Compound	Case	Theory	Remark	Result
interstitial La in amorphous Si$_{3}$N$_{4}$	defect charge +1, E$_{F}$ at mid-gap, mean over cells (lowest-energy site in each)	DD-PBE0 on r2SCAN geometries	not checked against measurements; a learned potential made the glass; the guest binds to a flaw of the glass in some cells	solution energy (against a free La atom) -6.14 eV
diamond (carbon)	$\mathrm{F_{C}}$, spin-polarized, total moment 1 μB at charge state +2 and 0 μB at charge state +1	HSE06	may be a broken-symmetry spin state; such energies were too low in their lab check	vertical emission energy if radiative (electron capture at charge +2) 4.93 eV; vertical photoionization energy (electron release from charge +1) 5.25 eV; vertical photoionization energy (hole release from charge +2) 0.37 eV
AlB2-type magnesium diboride	monocrystalline with (10$\bar{1}$0) top facet, current flow along [$\bar{1}$2$\bar{1}$0], zero surface specularity	r2SCAN + a Boltzmann size-effect model	not checked against measurements; its bulk resistivity comes from a calculation that missed its lab check	thin-film resistivity at 295 K (5 nm thick) 14.4 μΩ cm; thin-film resistivity at 295 K (10 nm thick) 10.9 μΩ cm; thin-film resistivity at 295 K (20 nm thick) 8.71 μΩ cm
a-MoO$_{3}$ surface (4.1 OH nm⁻²) representing the native oxide of molybdenum	H2O adsorbed on a full inhibitor layer of aniline (bound by aniline + OH* → C6H6N* + H2O; 2.7 per nm²), 1.46 nm² supercell, gas pressure 10 Pa	transition-state theory on optB88-vdW//r2SCAN+rVV10	r2SCAN+rVV10 missed its lab check on layers' densities and losses; one patch of a glass that a learned potential made	log10 of the equilibrium fractional coverage by the intact molecule, ignoring reactions (250 °C) -7.6